Simulation summary

Task: estimate the r²SCAN+D3(BJ) result for FeCl₃ in P1.
Answer: lattice constant a 3.687 angstrom, b lattice parameter 6.950 angstrom and c 9.255 angstrom

Task: estimate the DFT-PBEsol result for copper replacing zinc in Cd₂ZnSSe₂ in Cmc2₁ (1 in every 6 substituted) (remark: doubtful).
Answer: total magnetization of the cell 0.342 Bohr magnetons and largest atomic spin magnetic moment 0.102 Bohr magnetons

Task: estimate the rVV10 result for a 2D form of MgB₂F₈ in C2/m (N = 2 layers).
Answer: electron affinity (EA) 2.77 eV

Q: What does BEEF-vdW give for a (10-10) film of Zr2NiZn3 (about 9 Å thick (on the ordered crystal's own axes), with Li for the outermost Zn)?
A: The D(E) averaged from about 0.2 eV below to about 0.2 eV above E_F is 0.815 states/eV per atom, the spin polarization near the Fermi level is -0.35 % and the largest atomic spin magnetic moment is 0.457 Bohr magnetons.

Task: estimate the r²SCAN+rVV10 result for neutral selenium on the nickel site (4-fold site) in AgNi₅Se₈ in I4̄m2 (28-atom cell, μ_i = μ_i(pure element)).
Answer: formation enthalpy 1.57 eV

Task: estimate the r²SCAN+SOC result for a CdZn₂STe₂(112̄0) slab in P3m1 (8.5 Å thick film) (remark: doubtful: it includes the strain energy of another functional's geometry).
Answer: surface energy 0.33 J/m2

Q: What does PET-OMAD-S (machine-learned potential) give for the (101) surface of HfTi2Al4 in I4/mmm (4.1 Å film)?
A: The surface energy is 1.79 J/m2.

Q: What does PET-OMAD-S (machine-learned potential) give for ordered BeMg₂Te₁.₅SeS₀.₅ in Cm?
A: The atomic volume is 25.3 Å^3/atom.

Q: What does DFT (r2SCAN) give for an YPo(101̄0) slab in Fm3̄m (7.6 Å thick film)?
A: The work function is 3.56 eV.

Q: What does DFT-PBEsol give for the (10-10) surface of SrCa2O3 in P-3m1 (6.0 Å film)?
A: The ionization potential (IP) is 1.95 eV.

Q: What does rVV10 give for a (0001)-oriented slab of RhPd (film thickness ca. 9 Å, {0001} surface in the underlying hexagonal setting, Au substitution at the outermost Pd positions)?
A: The work function is 5.44 eV.

Q: What does DFT-PBEsol give for the neutral nitrogen interstitial in RhCo₆Ni₂Al₃ in Fmmm (36-atom supercell) (remark: doubtful: it relaxed to a cell whose proportions differ from the given one's by over 8%)?
A: The D(E) averaged from about 0.4 eV below to about 0.4 eV above E_F is 1.164 states/eV per atom, the spin polarization near the Fermi level is -38.20 %, the total magnetization of the cell is 21.14 Bohr magnetons and the largest atomic spin magnetic moment is 1.296 Bohr magnetons.

Task: estimate the BEEF-vdW result for the (11-20) surface of W2C in P-31m (10.4 Å film).
Answer: D(E) averaged from about 0.2 eV below to about 0.2 eV above E_F 0.629 states/eV per atom

Task: estimate the TM result for ordered BaIn₂.₅Al₀.₅Ga in P4̄m2 (remark: doubtful: it includes the strain energy of another functional's geometry).
Answer: E_f -0.38 eV per atom

Task: estimate the DFT-PBEsol result for a MnCu₄In(101̄0) slab in P6₃mc (4.2 Å thick film).
Answer: net spin moment 0.68 Bohr magnetons per atom

Q: What does rVV10 give for scandium replacing molybdenum in TaWMo₂Se₈ in Imm2 (1 in every 4 substituted)?
A: The energy of substitution is -0.28 eV.

Q: What does DD-r²SCANH give for antimony replacing bismuth in SrBiNO₅ in P1 (1 in every 4 substituted)?
A: The theoretical maximum gap around the Fermi energy is 4.552 eV and the theoretical E_gap (HOMO-LUMO) is 4.552 eV.

Q: What does DFT (r2SCAN) give for neutral tellurium on the lead site (site 1 of 5) in Pb₅CdSe₃Te₃ in Pmm2 (24-atom supercell) (remark: doubtful: the moment doesn't fit the electron count, so bands are partly filled on this k-mesh)?
A: The total magnetization of the cell is 0.546 Bohr magnetons and the largest atomic spin magnetic moment is 0.180 Bohr magnetons.

Q: What does r²SCAN+rVV10 give for the (001) surface of MnO2 in Fd-3m (6.0 Å film) (remark: not the ground state)?
A: The surface energy is 1.43 J/m2.

Task: estimate the DFT (r2SCAN) result for a NaNiO₂(010) slab in P2₁/c (6.0 Å thick film).
Answer: mean nearest-neighbor separation 1.979 angstrom, distance between the top and bottom atomic planes of the slab 4.837 angstrom and shortest nearest-neighbor distance 1.867 angstrom

Q: What does DFT (r2SCAN) give for a neutral antimony vacancy (next to 3 Al and 1 Ga) in ordered Ga₀.₇₅Al₀.₂₅As₀.₇₅Sb₀.₂₅ in R3m (48-atom cell, μ_i = μ_i(pure element)) (remark: doubtful)?
A: The formation enthalpy is 2.65 eV.

Task: estimate the hybrid DFT (HSE06) result for a Cs₂TcBr₄I₂(100) slab in I4/mmm (11.7 Å thick film).
Answer: theoretical energy band gap 0.00 eV

Q: What does DFT (r2SCAN) give for an antifluorite Mg₂C(110) slab (11.5 Å thick film)?
A: The electron affinity (EA) is 3.27 eV.

Q: What does PET-OMat-S (machine-learned potential) give for neutral selenium on the sulfur site (site 2 of 4) in ordered Hg₀.₂₅Zn₀.₇₅S₀.₅Se₀.₅ in P3m1 (48-atom cell, μ_i = μ_i(pure element))?
A: The formation enthalpy is 0.14 eV.